Calculated properties

thermal ALD process Co(iPr-amd)2 → SiH$_2$I$_2$ for CoSi$_2$ on CoSi$_2$(110) with mixed Co/Si termination, doses: 10 Pa for 2 s then 100 Pa for 10 s, with 5 s purges, iPr-amd: N,N'-diisopropylacetamidinate by a mean-field microkinetic model on RPBE//rev-vdW-DF2 (worse than guessing on published processes) (remark: this model missed its lab check; the precursor already loosens a ligand as it lands; the model has no sink for the precursor's carbon, so any that stays limits growth; the precursor may be bound too weakly, as this method favours another spin; no growth of CoSi2; that may be false, as this functional puts deposition too far uphill) => net Co GPC at 100 °C 0.00 atoms/nm², net Si GPC at 100 °C 0.00 atoms/nm², net Co GPC at 200 °C 0.00 atoms/nm², net Si GPC at 200 °C 0.00 atoms/nm², net Co GPC at 300 °C 0.00 atoms/nm², net Si GPC at 300 °C 0.0065 atoms/nm²